According to r²SCAN+rVV10, the reaction RuO4 → RuO3* + O* at a full inhibitor layer of HCOOH (bound by HCOOH → CHO2* + ½ H2; 7.6 per nm²) on pristine Ru(0001) (cell footprint 1.57 nm²) (remark: other bonds change too) has a transition-state Ru-O distance of the reacting pairs, shorter of the two of 2.08 Å and a longer forming-or-breaking Ru-O distance at the TS of 2.17 Å. At the r²SCAN+rVV10 level, the reaction Ru(chd)(CO)3 → Ru(chd)(CO)2* + CO (Ru(chd)(CO)3 = tricarbonyl(1,3-cyclohexadiene)ruthenium) at a full inhibitor layer of acetic acid (bound by AcOH + OH* → C2H3O2* + H2O; 3.4 per nm²) on amorphous SiO2 surface bearing 4.1 OH groups per nm² (cell footprint 1.45 nm²) (remark: one patch of a glass that a learned potential made; the slab has a lower form) shows a reacting Ru–O bond distance at the saddle point of 3.17 Å and a reacting Ru–C bond distance at the saddle point of 3.77 Å.